formula & space group & system & method & remark & result \\
\hline
InGaZnO$_4$ & P2/m & In monovacancy (VIn), Ga and Zn ordered in rows, charge 0, spin 1/2, on the In site with 6 O at a mean 2.19 Å, about C1 symmetry, nucleus: In with 6 O at 2.08 to 2.39 Å, 3.13 Å from the atom with the most spin & hybrid DFT (HSE06) & the state is in doubt; the isotropic part lacks core polarization & principal ¹¹⁵In hyperfine coupling constant of smallest magnitude -20.6 MHz; intermediate-magnitude principal value of the ¹¹⁵In hyperfine tensor -21.1 MHz; A(¹¹⁵In) principal value (largest in magnitude) -21.7 MHz \\
clean Cu(111) surface & - & reaction HfCp2Me2 → HfC11H13* + CH3* (HfCp2Me2 = bis(cyclopentadienyl)dimethylhafnium), 0.88 nm² periodic slab, gas held at 10 Pa & transition-state theory on r2SCAN+rVV10 & this method missed its lab check on sticking probabilities; crowded by its periodic images; from a constrained structure, not a true saddle; the product can fall back, so it assumes a further step that takes 1 s; with estimated vibrations & base-10 logarithm of the per-site net rate in s⁻¹ at 150 °C, assuming no competing reactions -3.6; base-10 logarithm of the per-site net rate in s⁻¹ at 250 °C, assuming no competing reactions -5.7; base-10 logarithm of the per-site net rate in s⁻¹ at 350 °C, assuming no competing reactions -7.0; base-10 logarithm of the per-site net rate in s⁻¹ at 450 °C, assuming no competing reactions -8.0 \\
the gas-phase dissociation Al(NEt2)2⁺ → Al(NEt2)⁺ + NEt2 & - & - & ωB97M-V//ωB97X-D3(BJ) & not checked against measurements & dissociation energy at 0 K 4.13 eV \\
aqueous-phase Si(OH)$_3$-CH$_2$CH$_2$SiH$_3$ & - & dash indicates the target bond, before onset of attack & ωB97M-V/SMD//B3LYP-D4 & - & WBI(Si–C_leaving) 0.76; IAO atomic charge at the Si centre 1.86 e; IAO charge on the leaving C -0.75 e; orbital energy of the HOMO -9.964 eV; energy of the lowest unoccupied molecular orbital (which may be diffuse) 0.711 eV \\
amorphous In-Ga-Zn oxide (In:Ga:Zn = 1:4:1) & - & Ga atom (neighbours O at 1.86, 1.88, 1.88, 2.10 and 2.12 Å; nearest metal Ga at 2.88 Å; 5.93 Å from the defect) at an O vacancy holding one H (charge 0; as H on metal; the missing O was bonded to 2 Ga; nearest metals Ga at 1.8 Å, Ga at 2.5 Å, Zn at 2.7 Å, Ga at 2.8 Å and Zn at 3.0 Å) & HSE06 on r2SCAN geometries & a learned potential made the glass; this form is never the stable one in HSE06 & s-channel spin population in the atom's projector augmented-wave sphere 0.003 electrons; n$_p$↑ − n$_p$↓ within the atomic PAW sphere 0.003 electrons; spin-up minus spin-down d occupation in the atom's PAW sphere 0.001 electrons \\
the first transition state in the aqueous cleavage of the Si-O bond of Si(CH3)(OH)2-OSiH3 (a cluster model of a low-k organosilicate) by F⁻ with NH4⁺ & - & 3 further explicit waters, etchant at 1 mol/L, its parts already together, associative path; at this point: Si-F forms & ωB97M-V/SMD//B3LYP-D4 & - & WBI(Si–O_leaving) 0.65; IAO atomic charge at the Si centre 1.81 e; IAO charge on the leaving O -1.03 e; Wiberg bond index (WBI) for the incipient Si–F bond 0.20 \\
SiH2(NEt2)2 adsorbed on Ru(0001), with a quarter layer of O in hcp hollows (2×2) & - & molecularly adsorbed at 0.57 per nm² & r2SCAN+rVV10 & partly dissociated, with a bond stretched by over 18%; at best metastable, as a reacted form is lower in r2SCAN+rVV10; a bond of the surface opens & distortion energy of the surface on adsorption 1.09 eV; deformation energy of the adsorbate 2.04 eV; interaction energy (E$_{int}$) of the distorted fragments, adsorbate and surface -5.67 eV; adsorption energy contribution from nonlocal vdW correlation -1.16 eV \\
the gas-phase dissociative ionization e⁻ + SiF3(NHMe) → SiF2(NHMe) + F⁺ + 2 e⁻ & - & - & ωB97M-V//ωB97X-D3(BJ) & not checked against measurements & E$_{th}$ (thermochemical, 0 K) 24.46 eV \\